Calculated properties

Within r2SCAN meta-GGA, Ba2BiSbO6 (R-3) is found to have a highest Γ-point phonon frequency of the simulation cell of 684.4 1/cm.

HfTiTe4 (P2/m) was studied in rVV10, where its theoretical E_g equals 0.00 eV.

Mg3ZnSTe3 (Pmm2, No. 25) was studied in SevenNet-0 (machine-learned potential), where its formation energy from the elements equals -0.91 eV atom⁻¹.

Within PET-OMAD-S (machine-learned potential), Li2Be2PSb (P4mm, No. 99) is found to have a G_H of 27.49 GPa, a Hill-averaged Young's modulus of 70.27 GPa, an elastic constant C11 of 123.2 GPa, an elastic constant C12 of 25.93 GPa, an elastic constant C13 of 22.75 GPa and an elastic constant C33 of 91.12 GPa.

WCoPt (Imm2, No. 44) (uniaxial strain ∥ [010]: -1%) was studied in GGA-PBEsol, where its V/N equals 13.5 Å³/atom.

Within HSE06 hybrid DFT, SnB2O3F2 (P31m, No. 157) (remark: doubtful: it includes the strain energy of another functional's geometry) is found to have a formation energy from the elements of -2.45 eV atom⁻¹.

Ga5PAs4 (I-4, No. 82) (cell parameters taken from In5PAs4) was studied in PBE0, where its theoretical E_g^dir equals 0.416 eV. In experiments on GaP0.2As0.8 (alloy, F-43m), the band gap is 1.67 eV (polycrystal, 1e+17 carriers per cm³, 300 K, direct, electroreflectance).

Within r2SCAN meta-GGA, V8NiPd3 (C2/m, No. 12) is found to have a formation energy from the elements of -0.15 eV atom⁻¹.

Sn2Ge4SiC (Fmm2, No. 42) was studied in WC, where its density of electronic states g(E) within roughly 0.4 eV on either side of the Fermi level equals 0.095 states/eV per atom.

Y2Sb (P4/nmm, No. 129) was studied in GGA-PBEsol (remark: without LO-TO splitting), where its highest optical phonon frequency at Γ equals 184 1/cm.

Within r2SCAN+D3(BJ), ScOBr (Imma, No. 74) is found to have a density ρ of 3.819 g/cm3, a mean NN distance of 2.253 Å, a length of lattice vector a of 3.984 Å, a unit-cell parameter b of 5.440 Å, a length of lattice vector c of 11.30 Å and an average distance from the O site to its 3 nearest neighbors of 2.009 Å.

LaSc2In3 (P4/mmm, No. 123) was studied in GGA-PBEsol, where its lowest ω_opt(Γ) (< 0 if imaginary) equals 72.20 1/cm.